{"compound": "Cs2NaIrF6", "space_group": "Fm-3m", "method": "DFT-r2SCAN", "rigidity modulus [GPa]": 22, "Young's modulus E [GPa]": 56}
{"compound": "MoRe₂N", "space_group": "P6̄m2", "method": "DFT-r2SCAN", "rigidity modulus [GPa]": 187, "Young's modulus E [GPa]": 481}
{"compound": "Sn₃Te₂Se", "space_group": "Pnma", "method": "DFT-r2SCAN", "rigidity modulus [GPa]": 12, "Young's modulus E [GPa]": 31}
{"compound": "In₄GaN₅", "space_group": "I4̄", "method": "r2SCAN+rVV10", "rigidity modulus [GPa]": 63, "Young's modulus E [GPa]": 165}
{"compound": "Tl2InSbSe4", "space_group": "R-3m", "method": "DFT-r2SCAN", "rigidity modulus [GPa]": 21, "Young's modulus E [GPa]": 54}
{"compound": "Ga₃AsSe₃", "space_group": "R3m", "method": "r2SCAN+rVV10", "rigidity modulus [GPa]": 33, "Young's modulus E [GPa]": 83}
{"compound": "Rb₂Pt", "space_group": "Fm3̄m", "method": "DFT-r2SCAN", "rigidity modulus [GPa]": 6, "Young's modulus E [GPa]": 17}
{"compound": "La₃Sc₂Al₃O₁₂", "space_group": "Ia3̄d", "method": "DFT-r2SCAN", "rigidity modulus [GPa]": 83, "Young's modulus E [GPa]": 211}
{"compound": "NbSiB", "space_group": "Cmcm", "method": "DFT-PBEsol", "rigidity modulus [GPa]": 189, "Young's modulus E [GPa]": 447}
{"compound": "aurous iodide", "space_group": "P4₂/ncm", "method": "DFT-r2SCAN", "rigidity modulus [GPa]": 4, "Young's modulus E [GPa]": 10}
{"compound": "K2NaWF6", "space_group": "Fm-3m", "method": "r2SCAN+U", "rigidity modulus [GPa]": 20, "Young's modulus E [GPa]": 54}
{"compound": "CaSc₃Ge₄Te₄", "space_group": "P4mm", "method": "r2SCAN+rVV10", "rigidity modulus [GPa]": 32, "Young's modulus E [GPa]": 81}
{"compound": "WRu₃", "space_group": "P6̄m2", "method": "DFT-r2SCAN", "rigidity modulus [GPa]": 145, "Young's modulus E [GPa]": 379}
{"compound": "titanium dinitride", "space_group": "P6̄m2", "method": "DFT-r2SCAN", "rigidity modulus [GPa]": 56, "Young's modulus E [GPa]": 157}
{"compound": "FeAl(BO₃)₂", "space_group": "R3̄", "method": "r2SCAN+U", "rigidity modulus [GPa]": 124, "Young's modulus E [GPa]": 312}
{"compound": "Ni₂HgCd", "space_group": "Fdd2", "method": "DFT-r2SCAN", "rigidity modulus [GPa]": 32, "Young's modulus E [GPa]": 88}